Simulation summary

2H-aluminum nitride, Ge–B defect pair (GeAl–BAl), charge 0, spin 1/2, about C1 symmetry, nucleus: N with 3 Al at 1.85 to 1.89 Å and 1 Ge at 2.03 Å, 2.03 Å from the atom with the most spin | HSE (remark: this charge is never the stable one) | isotropic part of the nitrogen-14 hyperfine tensor: 82.1 MHz | ¹⁴N anisotropic hyperfine constant b (A∥ = a + 2b): 7.79 MHz | ¹⁴N nuclear quadrupole coupling constant: 1.44 MHz | η$_{EFG}$: 0.20 | site spin magnetisation (Voronoi-cell integration): 0.176 electrons | atomic s spin population ρ$_s$ (PAW sphere): 0.027 electrons
Si2N2O (Cmc21), Ni on Si's site, charge -1, spin 3/2, about C1 symmetry, nucleus: N with 2 Si at 1.68 Å and 1 Ni at 1.88 Å, 1.88 Å from the atom with the most spin, mean of 2 alike | DD-PBE0 on HSE06 geometries | isotropic part of the nitrogen-14 hyperfine tensor: 13.0 MHz | ¹⁴N anisotropic hyperfine constant b (A∥ = a + 2b): 2.03 MHz | ¹⁴N nuclear quadrupole coupling constant: -1.72 MHz | site spin magnetisation (Voronoi-cell integration): 0.184 electrons